Calculated properties

Calculations on a chalcopyrite ZnSiAs2(110) slab with r2SCAN yield a VBM depth below vacuum of 5.38 eV.